DFT results

chalcopyrite BeGeAs2
functional: r2SCAN+rVV10
K0: 79 GPa

ThCr2Si2-type SrCo2Si2 in I4/mmm
functional: r2SCAN meta-GGA
K0: 82 GPa

ScSn3 in No. 63
functional: r2SCAN meta-GGA
K0: 65 GPa

tristrontium diphosphide in No. 122
functional: r2SCAN+rVV10
K0: 38 GPa

RbInO2 in R-3m
functional: r2SCAN+rVV10
K0: 103 GPa

Ti3SnN in Pm-3m
functional: r2SCAN meta-GGA
K0: 151 GPa

Hg6Tl2Te in Fmmm
functional: r2SCAN meta-GGA
K0: 24 GPa

AgGe32Si31 in P-43m
functional: r2SCAN meta-GGA
K0: 82 GPa

K5ScO4 in Pmmn
functional: r2SCAN meta-GGA
K0: 39 GPa

Bi4Nb2O11 in No. 2
functional: r2SCAN meta-GGA
K0: 78 GPa

Ba3PtGa2 in No. 15
functional: r2SCAN meta-GGA
K0: 31 GPa

Co13Pt2 in P-1
functional: r2SCAN meta-GGA
K0: 205 GPa